Task: estimate the transition-state theory on r2SCAN+rVV10 result for the reaction [C4H7O2]* + HfCl4 → Cl* + [C4H7O2]HfCl3 at a full inhibitor layer of butanoic acid (bound by nPrCOOH + OH* → C4H7O2* + H2O; 3.4 per nm²) on amorphous SiO$_{2}$ surface with an OH density of 4.1 nm⁻² (1.45 nm² supercell, gas pressure 10 Pa) (remark: not checked against measurements; an unconfirmed saddle; one patch of a glass that a learned potential made; the slab has a lower form; with estimated vibrations).
Answer: activation energy for reaction out of the adsorbed state from the Arrhenius equation at 250 °C 1.60 eV, lg(A/s⁻¹) for the forward reaction of the adsorbed reactant, T = 250 °C 13.1, log10 of the forward rate constant from the adsorbed state (s⁻¹) at 250 °C -2.3, decadic logarithm of the reverse reaction rate constant, k in s⁻¹, at 250 °C 1.5 and log10 of the reactive sticking probability at 250 °C -4.3